Q: What does r²SCAN give for the H_i-O_i complex in monoclinic HfO2 [P2_1/c] (net spin 1 μB at charge -2 and 0 μB at charge -3, in a metastable form at charge -2) (remark: one charge is never the lowest (negative U); the pair isn't bound at some charges; this method missed its lab check)?
A: The ε(−3/−2) − Ev is 2.11 eV and the Ec − ε(−3/−2) is 2.48 eV.